Simulation summary

With PBEsol, we obtain for the MgScGe2 (0 1 0) surface in Amm2 (8.1 Å film) an E_surf of 1.23 J/m^2.

With RPBE, we obtain for the corundum-type rhodium(III) oxide (0001) surface (4.7 Å film) (remark: doubtful: it includes the strain energy of another functional's geometry) an E_surf of 0.93 J/m^2.

With r²SCAN+D4, we obtain for the chalcopyrite silver gallium sulfide (1 1 0) surface (18.0 Å film) an E_surf of 0.59 J/m^2.

With LDA, we obtain for the lead metagermanate (0 0 1) surface in C2/m (20.1 Å film) (remark: doubtful: it includes the strain energy of another functional's geometry) an E_surf of 0.51 J/m^2.

With PBE+SOC, we obtain for the CsCl-type potassium iodide (1 1 0) surface (12.3 Å film) (remark: doubtful: it includes the strain energy of another functional's geometry) an E_surf of 0.17 J/m^2. Experiment gives KI (Fm-3m) a surface energy of 0.139 J/m² ((001) face, extrapolated to 0 K, cleavage or contact angle).

With LDA, we obtain for the 2H-gallium antimonide (11-20) surface (10.8 Å film) (remark: doubtful: it includes the strain energy of another functional's geometry) an E_surf of 0.58 J/m^2.

With r²SCAN+rVV10, we obtain for the (1 1 0) facet of sinoite (disilicon dinitride oxide) (9.4 Å film) an E_surf of 2.17 J/m^2.

Calculations on the ordered Ta0.5Nb0.5C (1 0 0) surface in C2/m (17.8 Å film) with RPBE (remark: doubtful: it includes the strain energy of another functional's geometry) yield an E_surf of 1.29 J/m^2.

Calculations on the (110) surface of Fe2CoPd in P4/mmm (3.9 Å film) with PET-OMat-S (machine-learned potential) yield an E_surf of 1.97 J/m^2.

With PBEsol, we obtain for the (11-20) surface of LiCdSn in P63/mmc (4.8 Å film) an E_surf of 0.56 J/m^2.

Calculations on the (11-20) surface of SrPbF4 in R-3m (8.3 Å film) with PBEsol yield an E_surf of 0.40 J/m^2.

Calculations on the zinc-blende copper(I) chloride (1 1 0) surface (9.4 Å film) with PBE yield an E_surf of 0.05 J/m^2.

Calculations on the tetragonal tungsten disilicide (0 0 1) surface in I4/mmm (7.8 Å film) with WC (remark: doubtful: it includes the strain energy of another functional's geometry) yield an E_surf of 2.64 J/m^2.

With PBEsol, we obtain for the ordered AlP0.5As0.5 (0 1 0) surface in Cm (6.0 Å film) (remark: doubtful: it includes the strain energy of another functional's geometry) an E_surf of 0.94 J/m^2.

Calculations on the Ga2AlN3 (11-20) surface in P3m1 (4.7 Å film) with SevenNet-l3i5+D3(BJ) (machine-learned potential) yield an E_surf of 2.29 J/m^2.

With SevenNet-0 (machine-learned potential), we obtain for the Ba2AgSb (1 1 0) surface in Fm-3m (5.8 Å film) an E_surf of 0.25 J/m^2.